At the RPBE level, interfacial Al at coincident Rh(111)/TiN(001) (interfacial solute density of one atom per 1.00 nm², 16:11 surface cells in coincidence at 4.3°, TiN side strained by 2.4% and -0.8%) (remark: not checked against measurements; an idealized interface, with no sites tried inside the TiN) shows a segregation energy from a substitutional site in bulk Rh (negative if bound) (most stable site) of -0.13 eV.
At the r2SCAN level, Ti at the coincidence interface of Rh(111) with Ti(0001) (solute coverage 1 atom per 1.00 nm², 16:13 coincidence cell, 13.9° rotation, Ti strained 1.6% and 1.6%) (remark: not checked against measurements; an idealized interface, with no sites tried inside the Ti) shows a segregation energy from a substitutional site in bulk Rh (negative if bound) (most stable site) of 0.20 eV.
At the r2SCAN level, Mo at the coincidence boundary between Rh (111) and hexagonal wurtzite AlN (000-1) terminated by N (substitution at the most open Rh site, coverage one solute per 0.75 nm², 4 and 3 surface cells matched, relative rotation 30°, AlN strained -0.1% and -0.1%) (remark: not checked against measurements; an idealized interface, with no sites tried inside the AlN) shows a segregation energy from a substitutional site in bulk Rh (negative if bound) of -0.12 eV.
According to r2SCAN, fcc Rh Σ3(112)[1-10] symmetrical tilt grain boundary with Ag solute (A = 0.71 nm² per solute) (remark: this method missed its lab check) has a segregation energy from a substitutional site in bulk Rh (negative if bound) (most stable site) of -0.38 eV.